DFT results

crystal	symmetry	case	method	E$_{form}$ [eV]
cubic Ta$_{4}$Ni$_{2}$N	#227	neutral Ni vacancy (VNi), Ni-rich	DFT-r2SCAN	1.94